First-principles data

| formula | symmetry | case | theory | remark | A_iso(³¹P) [MHz] | ³¹P dipolar HFC A_dip (A∥ = A_iso + 2A_dip) [MHz] |
|---|---|---|---|---|---|---|
| zinc-blende GaP | F-43m | v(P)–Si(Ga) pair, charge +1, spin 1/2, about Cs symmetry, nucleus: P with 4 Ga at 2.35 to 2.38 Å, 5.89 Å from the atom with the most spin, mean of 2 alike | HSE06 | this charge is never the stable one; the isotropic part lacks core polarization | 81.5 | 14.4 |
| zinc-blende Si0.5Ge0.5 | - | Sb(Si)–P(Ge) pair, an ordered alloy, charge +1, spin 1/2, about C3v symmetry, nucleus: P with 3 Si at 2.29 Å and 1 Sb at 2.76 Å, part of the defect and with the most spin | r2SCAN on HSE06 geometries | the isotropic part lacks core polarization | 536 | 79.2 |
| Si2N2O | Cmc21 | C on N's site next to P on Si's site, charge +1, spin 1/2, about C1 symmetry, nucleus: P with 1 O at 1.56 Å, 2 N at 1.63 to 1.65 Å and 1 C at 1.73 Å, part of the defect, 1.73 Å from the atom with the most spin | PBEsol on HSE06 geometries | the isotropic part lacks core polarization; in a test radical the isotropic part was over 25% off the all-electron value | -66.6 | 3.70 |
| 4H-SiC | P63mc | P on C's site next to Sc on Si's site, 4H polytype, charge +1, spin 1/2, on the quasi-cubic site of C and the quasi-cubic site of Si, about Cs symmetry, nucleus: P with 3 Si at 2.14 to 2.16 Å and 1 Sc at 2.43 Å, part of the defect, 3.32 Å from the atom with the most spin | DD-PBE0 on HSE06 geometries | the isotropic part lacks core polarization | -2.72 | 3.14 |